First-principles data

According to r2SCAN+rVV10, Pr-doped polar orthorhombic Hf$_{0.5}$Zr$_{0.5}$O$_2$ (Pca2₁) with Pr on 6.25% of cation sites and charge-compensating vacancies on 1.56% of O sites (stress-free cell, one SQS of composition Hf$_{15}$Zr$_{15}$Pr$_2$O$_{63}$, uniform +P to -P reversal, polar ↔ spacer layers) (remark: not checked against measurements) has an energy offset of the reversed-polarization state from the starting state, without dopant migration of 25.7 meV per formula unit and a spontaneous polarisation along c, taken as half the switched charge of 47.4 μC cm⁻². According to r2SCAN meta-GGA, Y-doped polar orthorhombic HfO$_2$ (Pca2₁) with Y on 6.25% of cation sites and charge-compensating vacancies on 1.56% of O sites (film orientation (001), biaxial strain +2%, one Hf$_{30}$Y$_2$O$_{63}$ SQS, switching path: uniform, via tetragonal) (remark: not checked against measurements; the tetragonal structure is no minimum here, so the path may pass by others) has an energy offset of the reversed-polarization state from the starting state, without dopant migration of 15.8 meV per formula unit and a spontaneous polarisation along c, taken as half the switched charge of 39.8 μC cm⁻². At the DFT-LDA level, the polar Pca2₁ phase of ZrO$_2$ with 9.38 cat.% Y and 9.38 cat.% V (stress-free cell, one SQS of composition Zr$_{26}$Y$_3$V$_3$O$_{64}$, uniform +P to -P reversal, polar ↔ spacer layers) (remark: not checked against measurements; the polar phase is strongly distorted) shows an energy offset of the reversed-polarization state from the starting state, without dopant migration of 13.1 meV per formula unit and a spontaneous polarisation along c, taken as half the switched charge of 46.0 μC cm⁻². According to r2SCAN meta-GGA, Ca-Zr co-doped wurtzite AlN with 16.7% Ca and 16.7% Zr on the cation sites (Al$_{32}$Ca$_8$Zr$_8$N$_{48}$ SQS (one configuration), (0001) film strained biaxially by -3%, homogeneous +P to -P or reverse switching through the layered hexagonal structure) (remark: not checked against measurements) has an energy offset of the reversed-polarization state from the starting state, without dopant migration of -14.2 meV per formula unit and a spontaneous polarisation along c, taken as half the switched charge of 127.9 μC cm⁻². According to r2SCAN+rVV10, Pca2₁ HfO$_2$:C (1.56% anion-site substitution, 1.56% of O sites vacant for charge compensation) (zero stress, Hf$_{32}$CO$_{62}$ supercell, homogeneous switching with the polar and spacer layers exchanging roles) (remark: not checked against measurements) has an energy offset of the reversed-polarization state from the starting state, without dopant migration of 13.7 meV per formula unit and a spontaneous polarisation along c, taken as half the switched charge of 49.4 μC cm⁻². At the DFT (PBEsol) level, the polar Pca2₁ phase of HfO$_2$ with 6.25 cat.% Sc and 3.12 cat.% Mo (stress-free cell, one SQS of composition Hf$_{29}$Sc$_2$MoO$_{64}$, uniform +P to -P reversal, polar ↔ spacer layers) (remark: not checked against measurements) shows an energy offset of the reversed-polarization state from the starting state, without dopant migration of 1.8 meV per formula unit and a spontaneous polarisation along c, taken as half the switched charge of 54.1 μC cm⁻². At the r2SCAN+rVV10 level, polar orthorhombic (Pca21) ZrO$_2$ with S on 1.56% of the anion sites (zero stress, Zr$_{32}$O$_{63}$S supercell, homogeneous switching with the polar and spacer layers exchanging roles) (remark: not checked against measurements) shows an energy offset of the reversed-polarization state from the starting state, without dopant migration of 22.2 meV per formula unit and a spontaneous polarisation along c, taken as half the switched charge of 53.0 μC cm⁻². According to DFT-LDA, polar orthorhombic (Pca21) HfO2 with In on 6.25% of the cation sites and compensating vacancies on 1.56% of the O sites ((001) film at -2% biaxial strain, one quasi-random Hf30In2O63 cell, uniform polarization reversal with oxygen crossing the cation planes, through Pbcm) (remark: not checked against measurements) has an energy offset of the reversed-polarization state from the starting state, without dopant migration of 11.2 meV per formula unit and a spontaneous polarisation along c, taken as half the switched charge of 67.9 μC cm⁻². At the DFT (PBEsol) level, polar orthorhombic (space group No. 29) Hf$_{0.5}$Zr$_{0.5}$O$_2$ with La on 6.25% of cation sites, compensating V_O on 1.56% and uncompensated V_O on 1.56% of O sites (unstressed, one Hf$_{15}$Zr$_{15}$La$_2$O$_{62}$ SQS, uniform polarization inversion, SA-type oxygen displacement across the cation planes, Pbcm structure on the path) (remark: not checked against measurements; an electronic state is unsure) shows an energy offset of the reversed-polarization state from the starting state, without dopant migration of 3.2 meV per formula unit. According to r2SCAN+rVV10, polar orthorhombic (Pca21) HfO2 with Y on 12.5% of the cation sites and W on 6.25% of the cation sites (stress-free, one quasi-random Hf26Y4W2O64 cell, uniform polarization reversal with the polar and spacer layers swapping roles) (remark: not checked against measurements) has an energy offset of the reversed-polarization state from the starting state, without dopant migration of 6.5 meV per formula unit and a spontaneous polarisation along c, taken as half the switched charge of 48.8 μC cm⁻². At the DFT-LDA level, polar o-Hf$_{0.5}$Zr$_{0.5}$O$_2$ co-doped with cation-site La (3.12%) and anion-site F (1.56%) (stress-free cell, one SQS of composition Zr$_{16}$Hf$_{15}$LaO$_{63}$F, uniform +P to -P reversal, polar ↔ spacer layers) (remark: not checked against measurements) shows an energy offset of the reversed-polarization state from the starting state, without dopant migration of 15.7 meV per formula unit and a spontaneous polarisation along c, taken as half the switched charge of 54.4 μC cm⁻². At the r2SCAN+rVV10 level, the polar Pca2₁ phase of ZrO$_2$ with 6.25 cat.% Sr and 6.25 cat.% W (zero stress, single Zr$_{28}$Sr$_2$W$_2$O$_{64}$ SQS, homogeneous polarization switching via the tetragonal phase) (remark: not checked against measurements) shows an energy offset of the reversed-polarization state from the starting state, without dopant migration of -12.0 meV per formula unit and a spontaneous polarisation along c, taken as half the switched charge of 50.6 μC cm⁻². According to r2SCAN+rVV10, the polar Pca2₁ phase of Hf$_{0.5}$Zr$_{0.5}$O$_2$ with 6.25 cat.% La and 6.25 cat.% Ta (ε = +2% (biaxial), (001) film, Hf$_{14}$Zr$_{14}$La$_2$Ta$_2$O$_{64}$ SQS supercell, uniform P reversal, spacer and polar layers trading places) (remark: not checked against measurements) has an energy offset of the reversed-polarization state from the starting state, without dopant migration of -4.2 meV per formula unit and a spontaneous polarisation along c, taken as half the switched charge of 42.9 μC cm⁻². At the DFT (PBEsol) level, the polar Pca2₁ phase of ZrO$_2$ with 6.25 cat.% Sc and 3.12 cat.% Mo (stress-free cell, one SQS of composition Zr$_{29}$Sc$_2$MoO$_{64}$, uniform +P to -P reversal, polar ↔ spacer layers) (remark: not checked against measurements) shows an energy offset of the reversed-polarization state from the starting state, without dopant migration of 1.9 meV per formula unit and a spontaneous polarisation along c, taken as half the switched charge of 53.7 μC cm⁻². At the DFT-LDA level, ferroelectric orthorhombic (Pca2_1) ZrO$_2$ with 1.56% uncompensated oxygen vacancies (per O site) (film normal (001), +2% biaxial strain, Zr$_{32}$O$_{63}$ supercell, collective polarization reversal through the tetragonal phase) (remark: not checked against measurements) shows an energy offset of the reversed-polarization state from the starting state, without dopant migration of 0.2 meV per formula unit and a spontaneous polarisation along c, taken as half the switched charge of 52.0 μC cm⁻².